First-principles data

crystal, space group, theory, result
NbMnSe4, P2/m, r2SCAN+rVV10, Vzz(Mn) 2.08 ×10²¹ V/m²; asymmetry parameter of the electric field gradient at Mn 0.25; absolute value of the nuclear quadrupole coupling constant of manganese 16.6 MHz; highest-frequency Mn NQR line 4.92 MHz; Vzz(Nb) 5.53 ×10²¹ V/m²; asymmetry parameter of the electric field gradient at Nb 0.40
Cd2SO6H2, C2/c, r2SCAN, Vzz(Cd) -12.3 ×10²¹ V/m²; asymmetry parameter of the electric field gradient at Cd 0.41; Vzz(H) 3.98 ×10²¹ V/m²; asymmetry parameter of the electric field gradient at H 0.03; absolute value of the nuclear quadrupole coupling constant of hydrogen 0.275 MHz; highest-frequency H NQR line 0.209 MHz
Zr5CuS10, P1, r2SCAN, Vzz(Cu) -1.24 ×10²¹ V/m²; asymmetry parameter of the electric field gradient at Cu 0.21; absolute value of the nuclear quadrupole coupling constant of copper 6.62 MHz; highest-frequency Cu NQR line 3.33 MHz
Co6Mn5Ge, Immm, r2SCAN, Vzz(Ge) -0.67 ×10²¹ V/m²; asymmetry parameter of the electric field gradient at Ge 0.11; absolute value of the nuclear quadrupole coupling constant of germanium 3.18 MHz; highest-frequency Ge NQR line 0.529 MHz
LaMg5Sn2, Immm, r2SCAN, Vzz(La) 9.71 ×10²¹ V/m²; asymmetry parameter of the electric field gradient at La 0.01; absolute value of the nuclear quadrupole coupling constant of lanthanum 48.4 MHz; highest-frequency La NQR line 10.4 MHz; Vzz(Sn) 6.38 ×10²¹ V/m²; asymmetry parameter of the electric field gradient at Sn 0.46
Rh9La2Sr, R-3m, r2SCAN, Vzz(Sr) 6.73 ×10²¹ V/m²; asymmetry parameter of the electric field gradient at Sr 0.00; absolute value of the nuclear quadrupole coupling constant of strontium 49.7 MHz; highest-frequency Sr NQR line 8.28 MHz; Vzz(La) 1.57 ×10²¹ V/m²; asymmetry parameter of the electric field gradient at La 0.00
Ba2Ag2Zn3, C2/m, r2SCAN, Vzz(Ba) -5.11 ×10²¹ V/m²; asymmetry parameter of the electric field gradient at Ba 0.21; absolute value of the nuclear quadrupole coupling constant of barium 29.2 MHz; highest-frequency Ba NQR line 14.7 MHz; Vzz(Ag) 10.6 ×10²¹ V/m²; asymmetry parameter of the electric field gradient at Ag 0.67
MnZr5Sb3, P-62m, r2SCAN, Vzz(Mn) -4.20 ×10²¹ V/m²; asymmetry parameter of the electric field gradient at Mn 0.01; absolute value of the nuclear quadrupole coupling constant of manganese 33.5 MHz; highest-frequency Mn NQR line 10.0 MHz
CaN2I2, C2/m, r2SCAN+rVV10, Vzz(Ca) 0.122 ×10²¹ V/m²; asymmetry parameter of the electric field gradient at Ca 0.17; absolute value of the nuclear quadrupole coupling constant of calcium 0.120 MHz; highest-frequency Ca NQR line 0.026 MHz; Vzz(N) -11.5 ×10²¹ V/m²; asymmetry parameter of the electric field gradient at N 0.00
Cu8CaSb4, I4/m, r2SCAN, Vzz(Ca) -1.03 ×10²¹ V/m²; asymmetry parameter of the electric field gradient at Ca 0.00; absolute value of the nuclear quadrupole coupling constant of calcium 1.02 MHz; highest-frequency Ca NQR line 0.218 MHz; Vzz(Sb) -5.67 ×10²¹ V/m²; asymmetry parameter of the electric field gradient at Sb 0.18
SrTlPSe4, P2_1/m, r2SCAN+rVV10, Vzz(Tl) 4.43 ×10²¹ V/m²; asymmetry parameter of the electric field gradient at Tl 0.51; Vzz(Sr) -3.01 ×10²¹ V/m²; asymmetry parameter of the electric field gradient at Sr 0.70; absolute value of the nuclear quadrupole coupling constant of strontium 22.2 MHz; highest-frequency Sr NQR line 3.54 MHz
Al2Cu4TiMg, P4/mmm, r2SCAN, Vzz(Mg) 0.03 ×10²¹ V/m²; Vzz(Ti) -0.96 ×10²¹ V/m²; asymmetry parameter of the electric field gradient at Ti 0.00; absolute value of the nuclear quadrupole coupling constant of titanium 5.75 MHz; highest-frequency Ti NQR line 1.23 MHz; Vzz(Cu) -1.34 ×10²¹ V/m²
C10H6Cl4GaNSe2, P-1, r2SCAN+rVV10, Vzz(N) -7.57 ×10²¹ V/m²; asymmetry parameter of the electric field gradient at N 0.17; absolute value of the nuclear quadrupole coupling constant of nitrogen 3.74 MHz; highest-frequency N NQR line 2.96 MHz; Vzz(Ga) -1.94 ×10²¹ V/m²; asymmetry parameter of the electric field gradient at Ga 0.39
TiTeS, P3m1, r2SCAN+rVV10, Vzz(S) 0.25 ×10²¹ V/m²; asymmetry parameter of the electric field gradient at S 0.00; absolute value of the nuclear quadrupole coupling constant of sulfur 0.414 MHz; highest-frequency S NQR line 0.207 MHz
C2H2Cl2N2PbS2, P2_12_12_1, r2SCAN+rVV10, Vzz(Pb) 4.68 ×10²¹ V/m²; asymmetry parameter of the electric field gradient at Pb 0.93
Pa2Se4Br, Ima2, r2SCAN+rVV10, Vzz(Br) -17.2 ×10²¹ V/m²; asymmetry parameter of the electric field gradient at Br 0.01; absolute value of the nuclear quadrupole coupling constant of bromine 128 MHz; highest-frequency Br NQR line 64.2 MHz